DD-PBE0 on HSE06 geometries gives Cr on the Al site in wurtzite aluminum nitride (charge +1, spin 1, about C3v symmetry, nucleus: Al with 4 N at 1.87 to 1.94 Å, 3.07 Å from the atom with the most spin, mean of 3 alike) a ²⁷Al CQ of 6.37 MHz and a N↑ − N↓ in the atom's Voronoi cell of 0.005 electrons.

DD-PBE0 on HSE06 geometries gives Ca on the Al site neighboring Hf on the Al site in sapphire (aluminum oxide) (charge -1, spin 1/2, about C3 symmetry, nucleus: Al with 6 O at 1.84 to 2.01 Å, 3.52 Å from the atom with the most spin, mean of 3 alike) a ²⁷Al CQ of -4.39 MHz and a N↑ − N↓ in the atom's Voronoi cell of 0.001 electrons.